| formula | functional | remark | barrier height for holes going from the bottom layer to the top layer [eV] |
|---|---|---|---|
| MoTeS/PtTeSe bilayer | r2SCAN+rVV10 with HSE06 band edges | this method failed a lab check: barrier for holes | 0.537 |